DFT results

* TaMnPd6 in P4/mmm, no. 123: PET-OMat-S (machine-learned potential) c44 101.2 GPa, ν_VRH 0.293, aggregate compressional wave velocity VP 4.815 km s⁻¹, transverse sound velocity vt of the polycrystalline aggregate 2.606 km s⁻¹, ΘD (elastic) 348.4 K
* Na2MgSnS4 in I-42m: r2SCAN me* 0.35 mₑ
* TaCr2Co5 in Cmmm: r2SCAN average DOS within approximately ±0.2 eV of the Fermi level 1.083 states/eV per atom, shear modulus (VRH average) 125.3 GPa, modulus of elasticity (Hill average) 325.0 GPa, ν_VRH 0.297, aggregate compressional wave velocity VP 6.376 km s⁻¹, transverse sound velocity vt of the polycrystalline aggregate 3.426 km s⁻¹
* MnCo2Pd4Pt in Fmm2, no. 42: v2-sregTM average DOS within approximately ±0.2 eV of the Fermi level 0.698 states/eV per atom, spin polarization around the Fermi energy -57.53 %, max. atomic spin moment ms 3.875 μ_B
* MoAu5 in P-62m, no. 189, (0001) in-plane biaxial strain of +1%: HSE06 (remark: doubtful: the run may have ended in a false, metastable or unconverged electronic or spin state) cell volume per atom 17.3 A^3/atom
* NiWAs2 in P63/mmc, no. 194: HSE06 calculated Eg 0.00 eV
* Ca2RuAgO6 in R3: MACE-MPA-0 (machine-learned potential) shear modulus (VRH average) 23.13 GPa, modulus of elasticity (Hill average) 60.14 GPa, c11 121.8 GPa, c12 73.99 GPa, c13 25.78 GPa, c33 43.97 GPa
* Ge4Si5C3 in P3m1, no. 156, (0001) in-plane biaxial strain of -0.8%: MACE-MPA-0 (machine-learned potential) cell volume per atom 15.7 A^3/atom
* Cu2ZnGeTe4 in Ama2, no. 40: HSE06 (remark: doubtful: it includes the strain energy of another functional's geometry) ΔE vs. I-42m order 2.738 meV atom⁻¹
* GaAl3AsSb3 in P3m1, no. 156: r2SCAN-L (remark: doubtful: the k-mesh, or the interpolation on it, may be too coarse) average DOS within approximately ±0.2 eV of the Fermi level 0.027 states/eV per atom
* CaPbTe2 in P4/mmm, no. 123: GW (G0W0@PBEsol) calculated smallest valence-to-conduction band gap at the same k-point 1.396 eV
* C4H12Br4FeP in F-43m, no. 216, under 2 GPa: r2SCAN net spin moment 0.23 μ_B/atom